Simulation summary

SCAN+rVV10 predicts that an O dopant on a N site (3-fold site) in SrN6 (Fddd) (site fraction 1/36) (remark: doubtful: it includes the strain energy of another functional's geometry) has a substitution energy of -0.61 eV.